Calculations on SrScSiH in P-6m2, #187 with hybrid DFT (HSE06) yield an atomic volume of 21 Å^3/atom.